Calculated properties

formula & space group & case & functional & remark & result \\
\hline
a-InGaZnO4 (cooling rate 3 K/ps) & - & O atom (bonded to 1 In, 1 Ga and 2 Zn at 1.82 to 2.31 Å), defect-free, quenched sample 5 & HSE06 on r2SCAN geometries & such values missed their lab check; a learned potential made the glass & NQCC C_Q for ¹⁷O 3.43 MHz \\
bare Ru(0001) & - & reaction Hf(NMe2)4 → Hf(NMe2)3* + NMe2* (Hf(NMe2)4 = tetrakis(dimethylamido)hafnium) at a full inhibitor layer of hexamethyldisilazane (bound by SiMe3(NHSiMe3) → Si2C6H18N* + ½ H2; 1.9 per nm²), 1.57 nm² cell, gas at 10 Pa & transition-state theory on r2SCAN+rVV10 & not checked against measurements; an unconfirmed saddle; the inhibitors move aside, over an unknown barrier; with estimated vibrations & log10(ν / s⁻¹) of the reaction out of the adsorbed state at 250 °C 8.6; base-10 logarithm of the unimolecular rate constant from the adsorbed state in s⁻¹ at 250 °C -2.3 \\
(100) face of bare copper & - & ordered monolayer of the thiol C11H24OS (R-SH → RS* + ½ H2, R = 11-hydroxyundecyl), 3.94 molecules per nm², 1 per cell & BEEF-vdW on rev-vdW-DF2 geometries & not checked against measurements & bare-surface work function Φ_0 4.77 eV \\
diamond cubic Si & Fd-3m & As on Si's site next to Zn on Si's site, charge 0, spin 1/2, about Cs symmetry, nucleus: Zn with 3 Si at 2.34 to 2.42 Å and 1 As at 2.45 Å, part of the defect, 2.41 Å from the atom with the most spin & r2SCAN on HSE06 geometries & the isotropic part lacks core polarization & ⁶⁷Zn isotropic hyperfine interaction A_iso -13.6 MHz; ⁶⁷Zn dipolar hyperfine coupling T (A∥ = a_iso + 2T) 9.03 MHz \\
CHNH2* → NH2* + CH* on Mo(111) & - & - & harmonic transition-state theory on optB88-vdW//rev-vdW-DF2 & the same calculation in rev-vdW-DF2 missed its lab check on barriers & log10 of the rate constant of the forward reaction in s⁻¹ at 200 °C 8.7; log10 of the rate constant of the forward reaction in s⁻¹ at 300 °C 9.5; log10 of the rate constant of the forward reaction in s⁻¹ at 400 °C 10.1; lg(k_rev/s⁻¹) at 300 °C, site-normalised, unit coverages -2.4 \\
quartz (SiO2) & P3221, No. 154 & Pd_Si & r²SCAN & the spin is unsure & Pd local moment for q = -1 (PAW sphere) 0.62 μ_B; Pd local moment for q = -3 (PAW sphere) 0.75 μ_B \\
free-standing HfO2 slab (parent phase: polar orthorhombic Pca21, orientation: (100), cation layers: 6) & - & polar axis c, with 1 H2O taken up on each face per 25 Å² cell & HSE06 on r2SCAN+rVV10 geometries & the same calculation in r2SCAN+rVV10 missed its lab check & surface energy (mean of both faces, relative to the crystal and free H2O at 0 K) 0.4 J m-2; E_ads per H2O on the clean slab (negative if exothermic) -1.746 eV \\
gaseous Si(OMe)3(OAc) & - & name: (acetato)trimethoxysilane & ωB97M-V//ωB97X-D3(BJ) & not checked against measurements & vertical IP 10.37 eV; adiabatic ionization energy (AIE) 9.35 eV \\
amorphous indium gallium zinc oxide with an atomic ratio of In:Ga:Zn = 1:4:1 & - & O atom (bonded to 2 In and 1 Ga; 3.07 Å from the defect) at interstitial H (charge +1; as a hydroxyl; nearest metals In at 2.4 Å, Ga at 2.5 Å, Ga at 2.6 Å, Ga at 2.8 Å and Ga at 3.0 Å) & LAK on r2SCAN geometries & such values missed their lab check; a learned potential made the glass & NQCC C_Q for ¹⁷O 4.79 MHz \\
chromium-doped tetragonal Hf0.5Zr0.5O2 (space group P42/nmc) with Cr on 6.25% of its cation sites and compensating vacancies on 1.56% of its O sites & - & stress-free, one quasi-random Hf15Zr15Cr2O63 cell & r2SCAN+rVV10 & not checked against measurements; the tetragonal cell is distorted, and is tetragonal only on average & arithmetic mean of the Voigt and Reuss bulk moduli 176 GPa; polycrystalline shear modulus in the Hill approximation 54 GPa \\
N replacing O, with added F, close to the interface of the a-SiO2/a-InGaZnO4 heterostructure, model no. 2 & - & 1.5 Å into the amorphous InGaZnO4 from interface 1 & r²SCAN & one site in one model; one charge is only metastable; the glass itself may hold the carrier; includes a wider rearrangement of the stack; an unsure charge correction; its depth differs with its charge; the same calculation in HSE06 missed its lab check & (+4/+3) charge transition level above the a-InGaZnO4 VBM -0.63 eV \\
Ir(111)-(2×2) with 0.25 ML of O in fcc sites & - & Cl atom (bonded to W, and to Ir of the surface; one of 2 alike) of intact adsorbed WCl5, coverage 0.98 per nm² & r2SCAN+rVV10 & a bond of the surface opens & internuclear distance of the chlorine-tungsten bond 2.50 angstrom; Cl–Ir bond length to the surface 2.39 angstrom; height h above the top non-H atom of the adsorbate-free slab 1.2 angstrom \\
3C-SiC & F-43m & Hf on C's site & DD-RSH-CAM & - & shortest Hf–Si separation, defect charge +4 2.39 angstrom; distance of the Hf atom from the lattice site, charge +4 1.10 angstrom; shortest Hf–C separation, defect charge +3 2.15 angstrom; distance of the Hf atom from the lattice site, charge +3 1.29 angstrom; shortest Hf–C separation, defect charge +2 2.16 angstrom; distance of the Hf atom from the lattice site, charge +2 1.30 angstrom \\
alpha-Al2O3 & R-3c, No. 167 & Cu_Al, charge +1, spin 1/2, about C1 symmetry, nucleus: O with 3 Al at 1.87 to 1.99 Å and 1 Cu at 1.92 Å, 1.92 Å from the atom with the most spin & HSE & - & isotropic ¹⁷O HFCC -34.0 MHz; electron–nuclear dipolar coupling constant T for ¹⁷O (A∥ = A_iso + 2T) -18.9 MHz; nuclear quadrupole coupling constant of ¹⁷O -6.45 MHz; EFG asymmetry parameter η 0.52; Voronoi atomic spin population ρ 0.106 electrons; s-orbital spin population in the atom's PAW sphere 0.005 electrons \\
NiGa & Pm-3m & antiphase boundary on (110), with a shift of 1/2[1-11], after sliding sideways from the ideal structure & r²SCAN & this method missed its lab check & fault energy per unit area 222 mJ/m² \\
zinc-blende ZnSe & - & Na_i & r²SCAN & - & Bader charge on Na for defect charge state q = +1 0.81 e \\